Task: estimate the r2SCAN+rVV10 result for the etch step *InBr2 + Br2(g) → *InBr2-Br + Br (on 1 As), where Br is shared with In (Br2 splitting its Br-Br bond; once the site has reacted with 2 Br2) on clean InAs(110) slab (1.57 nm² cell).
Answer: reaction ZPE change, ΔZPE_rxn (product minus separated reactants) 0.01 eV

Q: What does r2SCAN+rVV10 give for the etch step *Ti + *Br → TiBr(g) (the Ti is an adatom, and takes Br from the terrace) on Ti(0001) with 0.8 Br per nm² on its terrace (1.19 nm² cell) (remark: r2SCAN+rVV10's magnetism here may be an artefact; the open-shell product is less sure)?
A: The ZPE correction to the reaction energy toward the non-interacting products is -0.03 eV.

Q: What does r2SCAN+rVV10 give for the etch step (*C)SiH3 + *Si-H → *C-*Si + SiH4(g), where the two that stay were already bonded before the step (SiH4 leaving, with a neighbour's H; once the site has reacted with 2 H2) on (0001) face of 4H-SiC with one hydrogen atom bonded to every surface silicon atom (0.98 nm² cell) (remark: may include the relief of strain in an etched pit; on the hexagonally stacked one of this polytype's two terraces)?
A: The zero point correction to the reaction energy (separated products) is -0.14 eV.

Task: estimate the r2SCAN+rVV10 result for the reaction O-H* + V(NEtMe)4 → O-V(NEtMe)3* + HNEtMe (first ligand exchange) on hydroxylated (101) surface of α-cristobalite SiO2, 4.9 OH nm⁻², all single silanols (1.63 nm² cell) (remark: other bonds change too).
Answer: change in the reaction energy on including ZPE, for separated reactants going to separated products 0.05 eV

Task: estimate the r2SCAN+rVV10 result for the ligand transfer F* + AlCl(CH3)2 → Cl* + AlF(CH3)2, which hands Cl to a top Al atom (originally bonded to 6 F; already with 1 Cl in place of as many F) on alpha-AlF3 (01-12), 6-fold coordinated site (1.92 nm² cell) (remark: the ligand ends on another atom).
Answer: zero-point correction to ΔEr, non-interacting reactants to non-interacting products -0.01 eV

Task: estimate the r2SCAN+rVV10 result for the etch step *GaCl2 + Cl2(g) → *GaCl2-Cl + Cl (on 1 As), where Cl is shared with Ga (Cl2 splitting its Cl-Cl bond; once the site has reacted with 2 Cl2) on clean (110) facet of GaAs (1.35 nm² cell).
Answer: ΔE_ZPE for forming the product from the separated reactants 0.02 eV

Task: estimate the r2SCAN+rVV10 result for the reaction Si-O + HF → Si-F + H-O of one molecule with one Si-O bond in La2Si2O7 glass (at one 1.66 Å bond picked as typical, with the attacked Si bonded to 4 O, and the leaving O to 2 Si at an angle of 118° to the bond) (remark: a learned potential made the glass; other bonds change too; the attacked bond doesn't fully break).
Answer: reaction-energy zero-point correction ΔZPE (free gas and pristine glass as reference) 0.09 eV

Q: What does r2SCAN+rVV10 give for the reaction Si-O + HBr → Si-Br + H-O of one molecule with one Si-O bond in borophosphosilicate glass with three B and two P to 14 Si (modelled as Si28B6P4O75) (at one 1.62 Å bond picked for a low transition state, with the attacked Si bonded to 4 O, and the leaving O to 1 B and 1 Si at an angle of 123° to the bond) (remark: the glass is a bond-switching model; other bonds change too)?
A: The reaction-energy zero-point correction ΔZPE (free gas and pristine glass as reference) is 0.17 eV.